## InGaZnO4 quenched into the amorphous state at 3 K ps⁻¹, In atom (neighbours O at 2.07, 2.13, 2.19, 2.22, 2.25 and 2.36 Å; nearest metal Ga at 3.17 Å; 2.63 Å from the defect) at interstitial H (charge +1; as a hydroxyl; nearest metals Zn at 2.4 Å, In at 2.6 Å, In at 2.7 Å, In at 2.8 Å and In at 2.8 Å)
HSE06 on r2SCAN geometries results
remark: such values missed their lab check, which had only other elements; a learned potential made the glass; the sign means little, as η is near 1
quadrupole coupling constant C_Q of ¹¹⁵In: -223 MHz
EFG asymmetry parameter η: 0.93